solid Pr(C13H23)3 (C13H23 has SMILES C=C(C=C([CH2-])C(C)(C)C)C(C)(C)C) (molecular crystal, space group P-1, 2 formula units per primitive cell) was studied in PBE0-D4//rev-vdW-DF2 (remark: the same calculation in rev-vdW-DF2 missed its lab check on differences between like compounds), where its static energy of sublimation ΔE<sub>sub</sub>, phonons and molecular vibrations excluded equals 135.5 kJ/mol, its enthalpy of sublimation at 298 K, estimated as the static sublimation energy minus 2RT equals 130.6 kJ/mol and its D4 dispersion contribution to the static sublimation energy equals 167.3 kJ/mol.